DFT results

Q: What does PBEsol give for Ge3C (R3m) (-2.25% uniaxial strain along [11-20]) (remark: doubtful: the average over energy may be far from the value at the Fermi level itself, and can even change the other way)?
A: The D(E) averaged from about 0.2 eV below to about 0.2 eV above EF is 0.190 states/eV per atom.

Q: What does MS1 give for 2H-niobium disulfide?
A: The D(E) averaged from about 0.2 eV below to about 0.2 eV above EF is 0.885 states/eV per atom.